Calculated properties

[r²SCAN+rVV10+SOC] cesium silver rhodium fluoride CsAg₂RhF₆ in R-3, +1.6% uniaxial strain along [11-20]: volume per atom = 17.1 Å³/atom
[r²SCAN+D3(BJ)-ATM] Sc3VO4Br4 in Fmm2: volume per atom = 19.8 Å³/atom
[PBEsol] yttrium ruthenium rhodium carbide YRuRh₂C in P4/mmm: volume per atom = 13.9 Å³/atom
[r²SCAN] Lu2NbBiO8 in C2: volume per atom = 12.3 Å³/atom
[PET-OMat-S (machine-learned potential)] SrHfN2 in P4/nmm: volume per atom = 16.9 Å³/atom
[vdW-DF3-opt2] Ti₅Ir intermetallic in P4/mmm: volume per atom = 16.1 Å³/atom
[MACE-MPA-0 (machine-learned potential)] AuBiOTe in Cmme, at 1.5 GPa: volume per atom = 21.8 Å³/atom
[HSE06] ordered InAs₀.₂₅P₀.₇₅ in Pm-3m, -2% uniaxial strain along [110]: volume per atom = 21.0 Å³/atom